Computed values

Q: What does r²SCAN give for HfFe₂Pd₉ intermetallic (P4/mmm)?
A: The plasma frequency is 3.77 eV, the RMS Fermi velocity is 4.59 ×10⁵ m/s, the ρ_0λ product is 19.4 ×10⁻¹⁶ Ω m², the min. plasma freq. is 3.07 eV, the largest intraband plasma frequency is 4.07 eV and the resistivity–mean free path product along the best axis is 17.0 ×10⁻¹⁶ Ω m².

Task: estimate the r²SCAN result for ordered Hf₀.₅Ti₀.₅Si (Pmn2₁).
Answer: shear modulus of elasticity 104 GPa, elastic modulus 256 GPa, Poisson ratio 0.23, crystallographic density D_x 7.40 g/cm3, inverse volume compressibility 156 GPa and universal anisotropic index 0.34

Task: estimate the r²SCAN result for barium titanium palladium arsenide (BaTiPdAs₂) (I4̄m2).
Answer: nearest-neighbour Pd–As distance 2.54 Å, nearest-neighbour Ti–As distance 2.54 Å and nearest-neighbour Ba–As distance 3.48 Å

Q: What does r2SCAN+rVV10 give for silver indium selenide (Ag₂InSe₃) (Fdd2)?
A: The PDOS(E_F) of silver 4d orbitals per eV per atom of Ag is 0.33, the PDOS(E_F) of indium 5s orbitals per eV per atom of In is 0.010, the PDOS(E_F) of indium 5p orbitals per eV per atom of In is 0.039 and the PDOS(E_F) of selenium 4p orbitals per eV per atom of Se is 0.65.

Task: estimate the r²SCAN result for lanthanum platinum tin phosphide (LaPt₂SnP) (P4/nmm).
Answer: nearest-neighbour Pt–P distance 2.43 Å, nearest-neighbour Pt–Sn distance 2.66 Å and nearest-neighbour La–P distance 3.25 Å

Q: What does r2SCAN+U give for In2CrF5 (P-1)?
A: The fully spin-polarised energy range at the top of the valence band is 0.19 eV and the energy of the other spin channel's band edge above the conduction band minimum is 0.70 eV.

Task: estimate the r²SCAN result for LaMg4Ag2 (Cmmm).
Answer: PDOS(E_F) of lanthanum 5d orbitals per eV per atom of La 1.40, PDOS(E_F) of lanthanum 4f orbitals per eV per atom of La 0.13 and PDOS(E_F) of silver 4d orbitals per eV per atom of Ag 0.044

Q: What does r²SCAN give for cobalt manganese sulfide (CoMn₂S₄) (Imma)?
A: The E_f is -0.78 eV per atom.

Task: estimate the r2SCAN+rVV10 result for calcium palladium chloride (Ca₂PdCl₈) (C2/m).
Answer: effective electron mass in the b direction 0.84 mₑ and conduction-band effective mass along c 0.90 mₑ

Q: What does r²SCAN give for Hf2MnPd (P4/mmm)?
A: The magnetic moment per atom is 0.00 μB/atom.

Task: estimate the r2SCAN+U shifted to the HSE06 gap result for CeFe2F8 (Cm).
Answer: RI at 589 nm (along b) 1.12, refractive index at 589 nm normal to the ab plane 1.29 and RI at 589 nm (along a) 1.53

Q: What does HSE give for AcNbON₂ (P4mm)?
A: The calculated E_gap is 0.69 eV.

Task: estimate the r²SCAN result for PdSiSb (P21/c).
Answer: antimony 5p occupation number per atom 3.2 and Sb 5p-band center vs. E_F (occupied states) -3.31 eV

Task: estimate the r2SCAN+rVV10 result for yttrium indium telluride (YInTe₂) (C2/m).
Answer: bulk modulus B_0 28 GPa

Task: estimate the r2SCAN+rVV10 result for rubidium thallium neptunium bromide (Rb₂TlNpBr₆) (P2₁/c).
Answer: a-axis hole effective mass 12 mₑ and hole effective mass along [010] 19 mₑ

Task: estimate the r2SCAN+rVV10 result for C₂H₄N₁₂ (P2₁/c).
Answer: E_f 0.35 eV per atom